Relaxed structures from a DFT study of these cases:
- a Si dangling bond (backed by two Si and one O) with added S near the interface of HfO2/SiO2 on Si(001)
- a Si dangling bond (backed by two Si and one O) near the interface of HfO2/SiO2 on Si(001)

They can include metastable forms and reference structures, such as a clean host or a free molecule. Learned potentials proposed many of the starting structures, and made any amorphous part.

A periodic cell (H3Hf33O130SSi122, charge -1), relaxed in HSE06:
289
Lattice="10.8885 0 0 0 10.8885 0 1.0762 -0.3654 37.9438" pbc="T T T"
O 2.86 8.185 0.042
Si 4.054 9.311 0.103
O 2.834 2.72 0.16
O 8.305 8.073 0.214
Si 4.01 3.838 0.3
Si 9.434 9.233 0.283
Si 1.59 1.698 0.41
Si 1.894 6.953 0.411
Si 7.164 6.954 0.496
Si 7.512 1.798 0.587
Si 9.168 3.568 0.642
Si 2.852 10.862 1.481
Si 0.184 8.1 1.576
Si 5.546 8.205 1.626
Si 8.448 -0.011 1.714
Si 5.649 2.75 1.65
Si 2.992 5.417 1.742
Si 8.268 5.37 1.81
Si 0.09 2.722 1.852
Si 4.228 1.317 2.918
Si 1.536 9.513 2.939
Si 9.734 6.765 3.02
Si 6.968 9.524 2.992
Si 1.534 4.111 3.08
Si 4.329 6.801 3.082
Si 9.761 1.258 3.184
Si 6.894 4.073 3.155
Si 5.595 -0.007 4.343
Si 2.89 8.167 4.348
Si 2.909 2.682 4.35
Si 8.325 2.675 4.423
Si 0.185 5.456 4.434
Si 8.345 8.146 4.35
Si 5.607 5.451 4.506
Si 0.252 10.795 4.457
Si 6.949 1.327 5.749
Si 4.257 9.515 5.734
Si 1.581 1.335 5.768
Si 4.223 4.048 5.768
Si 9.705 4.059 5.762
Si 1.548 6.824 5.752
Si 7.02 6.808 5.789
Si 9.707 9.471 5.758
Si 2.928 -0.013 7.137
Si 8.338 -0.029 7.081
Si 5.612 2.702 7.106
Si 11.079 2.697 7.109
Si 2.884 5.443 7.103
Si 8.364 5.423 7.142
Si 11.066 8.133 7.131
Si 5.63 8.167 7.116
Si 9.689 1.334 8.45
Si 4.291 1.355 8.497
Si 1.537 4.09 8.465
Si 6.972 4.054 8.472
Si 4.266 6.781 8.465
Si 9.72 6.782 8.511
Si 1.543 9.5 8.471
Si 7.005 9.522 8.476
Si 5.673 0.002 9.842
Si 11.032 -0.046 9.801
Si 8.325 2.683 9.826
Si 2.932 2.762 9.81
Si 5.623 5.421 9.832
Si 2.925 8.155 9.83
Si 11.076 5.419 9.859
Si 8.345 8.153 9.851
Si 1.538 1.356 11.044
Si 4.294 4.084 11.247
Si 9.662 4.062 11.17
Si 1.563 6.798 11.194
Si 6.964 6.792 11.194
Si 4.331 9.513 11.171
Si 9.684 9.514 11.24
Si 7.005 1.337 11.263
Si 2.946 0.066 12.374
Si 11.041 2.634 12.406
Si 8.317 5.441 12.548
Si 5.656 2.711 12.631
Si 2.948 5.498 12.581
Si 5.661 8.16 12.605
Si 11.089 8.155 12.552
Si 8.311 -0.06 12.67
Si 1.511 4.022 13.681
Si 1.649 9.589 13.723
Si 4.258 1.294 13.902
Si 9.765 1.304 13.904
Si 9.711 6.797 13.903
Si 6.992 4.103 14.004
Si 4.238 6.901 14.029
Si 6.987 9.457 14.126
Si 2.607 2.505 15.041
Si 10.914 5.161 15.035
Si 0.544 0.172 15.138
Si 8.706 2.949 15.164
Si 3.266 8.763 15.194
Si 5.08 10.382 15.201
Si 5.84 5.752 15.294
Si 8.23 7.83 15.442
O 1.548 1.381 15.575
O 9.819 4.067 15.638
O 7.049 6.751 15.743
H 0.807 5.783 16.126
O 3.029 3.317 16.385
O 8.166 2.183 16.505
O 11.198 10.249 16.547
H 5.355 -0.079 16.603
O 5.114 5.399 16.71
O 2.491 8.665 16.671
O 8.903 8.084 16.931
Si 1.285 9.371 17.518
Si 2.578 3.383 17.935
O 6.474 3.55 17.884
Si 7.859 2.722 17.998
O 10.037 5.925 17.988
O 1.064 3.993 18.07
Si 5.311 4.645 18.114
Si 9.787 7.514 18.178
O 11.224 8.254 18.198
O 9.221 3.487 18.473
O 2.654 1.904 18.555
O 3.822 4.202 18.609
Si 10.497 4.505 18.639
O 1.957 10.27 18.685
O 7.458 1.52 18.974
O 5.937 5.565 19.291
Si 2.058 0.769 19.52
O 9.024 7.769 19.616
O 11.446 1.275 19.896
O 6.66 10.097 19.986
O 10.709 4.74 20.21
Si 7.528 0.566 20.263
O 9.122 0.277 20.452
Si 6.384 5.205 20.809
O 2.928 0.611 20.864
Si 10.385 1.048 21.066
O 7.824 4.549 21.087
Si 9.205 8.006 21.215
Hf 5.998 8.819 21.316
O 5.278 4.187 21.449
O 6.383 6.682 21.498
O 10.37 8.96 21.605
O 7.072 1.228 21.652
O 3.25 5.788 21.677
Hf 9.716 4.484 21.833
O 10.035 2.434 21.903
O 4.149 8.255 21.852
O 7.864 8.579 22.038
O 9.319 6.593 22.06
O 2.86 3.176 22.183
Si 3.889 4.401 22.209
O 1.561 7.73 22.16
O 11.031 0.296 22.347
Si 3.024 7.222 22.373
O 5.414 10.285 22.594
Hf 3.145 1.063 22.781
Hf 0.701 9.259 23.135
O 11.28 4.824 23.154
Hf 7.588 6.666 23.33
O 2.598 9.986 23.285
Hf 6.586 0.872 23.547
O 4.897 1.962 23.585
O 1.59 1.841 23.72
O 6.478 5.044 23.83
O 3.843 4.637 23.859
O 8.86 4.893 23.947
Hf 10.442 1.568 23.969
O 8.413 2.01 24.012
O 3.361 7.252 24.043
O 5.887 7.644 24.036
Hf 4.446 9.232 24.149
Hf 1.848 3.854 24.188
Hf 10.428 6.058 24.742
O 11.465 7.856 24.666
O 10.649 10.636 24.747
O 8.732 7.465 24.791
O 6.228 10.182 24.915
Hf 7.499 3.637 25.025
Hf 5.053 5.951 24.998
O 3.722 0.35 25.074
O 11.017 3.087 25.27
O 6.582 1.709 25.536
O 1.385 5.513 25.455
Hf 4.546 2.211 25.722
O 2.723 3.029 25.896
O 5.586 4.035 25.932
Hf 2.163 7.344 26.018
O 3.719 8.798 26.039
O 6.703 6.298 26.337
O 3.762 6.058 26.508
O 8.616 9.793 26.535
O 9.801 6.028 26.614
Hf 6.828 -0.226 26.786
Hf 8.311 7.608 26.803
Hf 10.537 10.451 26.807
O 1.474 0.795 26.866
O 7.993 3.787 26.913
O 1.296 9.148 26.881
Hf 3.032 10.491 26.937
O 9.944 1.48 27.054
Hf 0.955 2.734 27.185
O 4.707 0.916 27.355
O 6.517 8.85 27.597
Hf 6.525 4.95 27.917
O 9.99 7.966 28.028
O 1.954 6.929 28.064
O 7.274 1.169 28.195
O 10.401 3.946 28.203
O 2.264 3.82 28.32
Hf 8.886 2.53 28.389
O 4.927 3.708 28.483
Hf 3.396 5.504 28.5
O 8.044 6.204 28.549
Hf 9.979 5.89 28.768
O 5.232 6.43 28.857
O 2.809 9.728 28.889
O 10.646 10.356 28.879
Hf 0.856 8.54 28.99
Hf 5.608 1.902 29.232
O 0.953 1.904 29.349
O 7.323 3.506 29.417
Hf 5.773 8.368 29.446
O 5.418 10.522 29.67
O 3.742 1.536 29.907
O 11.098 6.972 30.113
Hf 2.38 3.015 30.213
O 9.304 1.914 30.264
O 2.898 5.16 30.372
O 7.398 8.229 30.395
Hf 10.925 0.524 30.589
Hf 3.622 10.383 30.565
O 9.573 4.7 30.752
O 0.952 9.396 30.887
O 4.455 8.537 30.97
O 5.878 2.522 31.251
Hf 7.956 3.289 31.414
O 1.959 0.885 31.608
O 1.091 3.725 31.661
O 3.549 3.448 32.038
Si 10.62 4.541 31.967
Si 7.753 8.431 31.961
O 7.062 4.955 32.081
O 9.224 7.885 32.184
Hf 11.213 7.912 32.172
O 9.916 0.128 32.268
O 2.451 7.281 32.318
O 7.511 9.982 32.314
Si 4.845 2.637 32.516
Hf 2.571 5.259 32.471
O 7.851 1.735 32.605
O 11.286 5.86 32.598
O 3.204 9.88 32.739
O 6.565 7.611 32.784
Si 8.447 0.28 32.925
O 4.251 1.16 32.863
Si 2.746 0.518 33.011
O 4.743 6.019 32.994
O 9.795 3.64 33.067
Si 6.396 5.973 33.114
Hf 4.083 8.03 33.141
O 5.422 3.35 33.855
O 11.191 8.718 33.972
O 1.906 0.831 34.309
O 2.4 5.169 34.421
O 8.321 0.114 34.537
O 7.192 5.816 34.519
Si 10 3.469 34.737
O 3.319 7.563 34.879
O 11.52 2.921 35.091
O 8.809 2.535 35.231
O 9.225 7.475 35.249
O 3.497 2.539 35.337
O 9.645 4.939 35.28
Si 5.121 2.82 35.389
Si 10.722 8.124 35.391
O 6.253 1.655 35.509
Si 1.959 1.985 35.457
Si 8.474 6.063 35.492
Si 2.36 6.387 35.481
Si 7.839 1.262 35.564
O 11.748 6.929 35.744
S 5.881 9.409 36.229
O 5.403 3.816 36.648
O 10.798 9.191 36.638
O 1.847 1.283 36.906
O 2.754 5.798 36.942
O 7.873 5.94 36.987
O 8.23 0.844 37.055
H 10.701 3.613 37.244

A periodic cell (H3Hf33O130SSi122, charge +1), relaxed in HSE06:
289
Lattice="10.8885 0 0 0 10.8885 0 1.0762 -0.3654 37.9438" pbc="T T T"
O 2.97 8.259 0.051
O 2.846 2.735 0.174
Si 9.421 9.271 0.249
Si 4.029 3.855 0.274
O 8.245 8.131 0.273
Si 1.597 1.727 0.39
Si 1.967 7.018 0.373
Si 4.165 9.258 0.522
Si 7.507 1.807 0.56
Si 9.191 3.551 0.583
Si 0.218 8.147 1.514
Si 2.87 0.047 1.568
Si 5.667 2.777 1.641
Si 8.459 0.018 1.708
Si 3.001 5.434 1.715
Si 0.104 2.729 1.887
Si 8.504 5.192 2.036
Si 5.596 8.101 1.955
Si 4.276 1.368 2.971
Si 9.789 6.862 3.015
Si 1.549 9.516 2.958
Si 1.554 4.138 3.077
Si 7.035 9.575 3.079
Si 9.766 1.262 3.201
Si 6.876 4.07 3.197
Si 4.293 6.68 3.218
Si 5.616 0.021 4.398
Si 2.925 2.717 4.382
Si 0.2 5.465 4.448
Si 2.894 8.167 4.393
Si 8.388 8.174 4.411
Si 8.363 2.676 4.468
Si 0.273 10.81 4.478
Si 5.634 5.412 4.619
Si 6.959 1.349 5.801
Si 1.599 1.354 5.787
Si 4.229 4.031 5.848
Si 9.723 4.082 5.791
Si 1.544 6.84 5.794
Si 7.05 6.824 5.831
Si 4.271 9.527 5.765
Si 9.748 9.492 5.808
Si 8.363 -0.012 7.117
Si 0.21 2.711 7.136
Si 2.891 5.456 7.142
Si 5.645 8.182 7.147
Si 2.94 0.001 7.163
Si 5.625 2.701 7.175
Si 8.384 5.437 7.182
Si 11.083 8.147 7.185
Si 4.3 1.35 8.543
Si 9.709 1.351 8.482
Si 1.55 4.1 8.499
Si 6.989 4.069 8.511
Si 4.28 6.797 8.496
Si 1.564 9.517 8.508
Si 7.021 9.535 8.505
Si 9.735 6.793 8.552
Si 11.048 -0.033 9.832
Si 2.946 2.771 9.841
Si 5.688 0.005 9.877
Si 8.34 2.695 9.858
Si 5.636 5.436 9.864
Si 11.089 5.427 9.893
Si 2.943 8.169 9.862
Si 8.356 8.166 9.882
Si 1.552 1.369 11.074
Si 9.674 4.072 11.2
Si 1.577 6.809 11.219
Si 6.976 6.806 11.223
Si 4.348 9.519 11.203
Si 7.018 1.346 11.29
Si 4.308 4.094 11.273
Si 9.696 9.527 11.266
Si 2.962 0.076 12.397
Si 11.051 2.642 12.43
Si 2.959 5.508 12.602
Si 8.328 5.453 12.571
Si 5.673 8.17 12.634
Si 11.101 8.164 12.574
Si 8.321 -0.051 12.694
Si 5.668 2.719 12.655
Si 1.521 4.033 13.697
Si 1.663 9.597 13.737
Si 4.271 1.302 13.926
Si 9.776 1.312 13.922
Si 9.722 6.808 13.923
Si 7.002 4.114 14.021
Si 4.246 6.911 14.046
Si 6.995 9.469 14.15
Si 2.614 2.513 15.056
Si 10.927 5.173 15.056
Si 0.553 0.175 15.153
Si 8.716 2.957 15.177
Si 3.273 8.768 15.212
Si 5.088 10.39 15.228
Si 5.844 5.759 15.308
Si 8.236 7.839 15.458
O 1.557 1.386 15.577
O 9.831 4.075 15.64
O 7.055 6.759 15.742
H 0.829 5.796 16.138
O 3.032 3.335 16.387
O 8.166 2.185 16.501
O 11.202 10.243 16.549
H 5.367 -0.066 16.626
O 5.104 5.41 16.71
O 2.489 8.654 16.674
O 8.908 8.097 16.935
Si 1.286 9.364 17.528
Si 2.574 3.39 17.94
O 6.467 3.556 17.862
Si 7.85 2.726 17.996
O 10.032 5.924 17.967
O 1.057 3.993 18.061
Si 5.304 4.647 18.113
Si 9.787 7.511 18.183
O 11.224 8.249 18.205
O 2.656 1.904 18.54
O 9.211 3.491 18.468
O 3.816 4.209 18.612
Si 10.49 4.507 18.631
O 1.965 10.268 18.679
O 7.439 1.522 18.96
O 5.937 5.567 19.282
Si 2.059 0.772 19.508
O 9.013 7.755 19.611
O 11.445 1.278 19.873
O 6.658 10.089 19.961
Si 7.524 0.559 20.241
O 10.702 4.751 20.199
O 9.119 0.276 20.42
Si 6.372 5.201 20.8
O 2.927 0.611 20.851
Si 10.38 1.046 21.039
O 7.813 4.549 21.08
Si 9.193 8.002 21.209
Hf 5.989 8.815 21.289
O 5.268 4.177 21.432
O 6.365 6.676 21.49
O 7.071 1.219 21.632
O 10.355 8.962 21.589
O 3.243 5.782 21.662
Hf 9.704 4.481 21.816
O 10.026 2.431 21.88
O 4.145 8.252 21.871
O 7.847 8.573 22.023
O 9.31 6.591 22.057
O 1.55 7.726 22.14
O 2.841 3.173 22.166
Si 3.878 4.392 22.19
O 11.029 0.296 22.321
Si 3.01 7.212 22.361
O 5.405 10.281 22.567
Hf 3.13 1.06 22.765
O 11.268 4.826 23.136
Hf 0.691 9.257 23.112
Hf 7.57 6.656 23.312
O 2.586 9.984 23.269
Hf 6.571 0.867 23.518
O 4.885 1.961 23.563
O 1.576 1.841 23.709
O 3.832 4.624 23.843
O 6.462 5.032 23.819
Hf 10.428 1.566 23.934
O 8.846 4.887 23.933
O 8.398 2.008 23.993
O 3.341 7.234 24.034
O 5.872 7.63 24.031
Hf 4.435 9.215 24.113
Hf 1.834 3.852 24.163
O 11.453 7.852 24.647
Hf 10.418 6.056 24.713
O 10.633 10.636 24.721
O 8.719 7.461 24.769
O 6.211 10.175 24.884
Hf 7.492 3.631 25.003
Hf 5.034 5.943 24.98
O 3.705 0.356 25.055
O 10.996 3.087 25.246
O 1.367 5.507 25.442
O 6.567 1.699 25.519
Hf 4.53 2.216 25.692
O 2.704 3.03 25.882
O 5.578 4.032 25.927
Hf 2.147 7.34 25.993
O 3.701 8.797 26.012
O 6.689 6.295 26.321
O 3.747 6.051 26.499
O 8.604 9.788 26.506
O 9.78 6.019 26.592
Hf 6.823 -0.224 26.741
O 1.451 0.796 26.85
Hf 8.295 7.603 26.767
Hf 10.523 10.45 26.77
O 7.978 3.777 26.9
O 1.275 9.144 26.858
Hf 3.016 10.495 26.893
O 9.925 1.478 27.03
Hf 0.933 2.735 27.142
O 4.681 0.927 27.338
O 6.504 8.845 27.555
Hf 6.502 4.943 27.885
O 9.972 7.955 28.005
O 1.926 6.918 28.052
O 7.253 1.158 28.172
O 10.38 3.935 28.192
O 2.234 3.811 28.311
Hf 8.865 2.52 28.357
O 4.899 3.706 28.468
Hf 3.372 5.495 28.477
O 8.023 6.191 28.536
Hf 9.956 5.883 28.723
O 5.211 6.424 28.838
O 2.773 9.728 28.855
O 10.619 10.348 28.856
Hf 0.831 8.534 28.954
Hf 5.586 1.898 29.184
O 0.924 1.891 29.353
O 7.289 3.482 29.395
Hf 5.77 8.359 29.382
O 5.391 10.502 29.637
O 3.725 1.526 29.898
O 11.057 6.967 30.105
Hf 2.358 2.996 30.188
O 9.263 1.891 30.252
O 2.888 5.137 30.367
O 7.382 8.246 30.37
Hf 3.594 10.381 30.507
Hf 10.891 0.51 30.559
O 9.544 4.662 30.756
O 4.42 8.507 30.901
O 0.925 9.383 30.865
O 5.859 2.496 31.238
Hf 7.927 3.257 31.369
O 1.943 0.869 31.601
O 1.074 3.71 31.659
Si 7.722 8.437 31.933
O 3.523 3.417 32.049
Si 10.595 4.522 31.959
O 7.065 4.937 32.058
Hf 11.17 7.888 32.109
O 9.182 7.88 32.197
O 9.891 0.113 32.263
O 2.41 7.242 32.26
O 7.471 9.978 32.326
Hf 2.529 5.216 32.437
Si 4.833 2.615 32.499
O 7.838 1.739 32.632
O 11.254 5.841 32.602
O 3.215 9.864 32.704
O 6.523 7.608 32.752
Si 8.427 0.274 32.91
O 4.244 1.15 32.899
O 4.74 5.978 32.944
Si 2.741 0.496 32.984
Hf 4.069 7.984 32.953
O 9.803 3.631 33.094
Si 6.388 5.959 33.068
O 5.431 3.323 33.846
O 11.204 8.719 33.928
O 1.917 0.808 34.307
O 2.442 5.223 34.412
O 8.296 0.101 34.539
O 7.216 5.833 34.475
Si 10.002 3.463 34.733
O 3.43 7.639 34.823
O 11.516 2.908 35.12
O 8.803 2.543 35.255
O 9.643 4.917 35.34
O 9.273 7.468 35.256
Si 10.773 8.139 35.349
Si 1.96 1.968 35.437
O 3.495 2.535 35.36
Si 5.118 2.799 35.364
Si 8.492 6.06 35.45
Si 2.46 6.474 35.423
Si 7.831 1.274 35.535
O 6.218 1.59 35.523
O 11.848 7.006 35.754
O 5.434 3.795 36.628
O 10.776 9.211 36.611
O 1.858 1.27 36.906
O 2.885 5.897 36.897
S 6.675 9.019 36.878
O 8.196 0.854 37.045
O 7.843 6.083 36.959
H 10.811 3.739 37.274
Si 7.764 7.428 37.874
